| compound | symmetry | theory | result |
|---|---|---|---|
| tetragonal Ag<sub>2</sub>GaBS<sub>4</sub> | I-4, no. 82 | PBE | crystal density 4.59 g/cm3; E<sub>compound</sub> − E<sub>competing</sub> phases 28 meV/atom; atomization energy per atom 3.65 eV atom⁻¹ |
| rhombohedral BiAuSe<sub>2</sub> | R-3m, no. 166 | r²SCAN+rVV10 | crystal density 9.82 g/cm3; E<sub>compound</sub> − E<sub>competing</sub> phases 154 meV/atom; atomization energy per atom 3.08 eV atom⁻¹; DOS at the Fermi level 0.22 per eV per atom |
| monoclinic AgCrTiS<sub>4</sub> | P2/m, no. 10 | r2SCAN | crystal density 4.18 g/cm3; E<sub>compound</sub> − E<sub>competing</sub> phases 13 meV/atom; atomization energy per atom 4.32 eV atom⁻¹ |
| hexagonal WNiP<sub>2</sub> | P6<sub>3</sub>/mmc, no. 194 | r²SCAN+rVV10 | crystal density 9.48 g/cm3; E<sub>compound</sub> − E<sub>competing</sub> phases -48 meV/atom; atomization energy per atom 5.62 eV atom⁻¹; DOS at the Fermi level 0.23 per eV per atom |